Computed values

[r2SCAN molecular dynamics] bare MgO(100), recoil ejection of Mg from the surface, kick along the outward normal to the Mg atom, which has 5 Mg-O bonds to the surface and lies 0.04 Å below the highest atom, 1.41 nm² cell at 0 K, one trajectory after a recoil of 12.64 eV: highest force resisting the escape of Mg from the surface = 5.47 eV/Å, vertical distance risen by Mg at the point of strongest force = 1.52 Å, θ_exit (from the surface normal, as the Mg comes clear) = 1 deg, kinetic energy of the outgoing magnesium atom transverse to the surface normal as it comes free = 0.00 eV, slab kinetic energy at the moment of Mg escape = 0.88 eV, maximum substrate atom displacement at the moment of Mg escape = 0.31 Å